Computed values

Within SCAN+rVV10, tetragonal ordered Ti$_2$Ge$_{0.5}$Si$_{0.5}$ (I422) (remark: doubtful: it includes the strain energy of another functional's geometry) is found to have a heat of formation of -0.69 eV/atom.

SnPtS4 (P3m1) (2 + 2 superlattice) was studied in r2SCAN+D3(BJ), where its heat of formation equals -0.53 eV/atom.

FrK2F3 (P-3m1) was studied in r²SCAN, where its heat of formation equals -2.84 eV/atom.

Within GGA-PBEsol, K2AgNbO4 (I-4) is found to have a heat of formation of -1.85 eV/atom.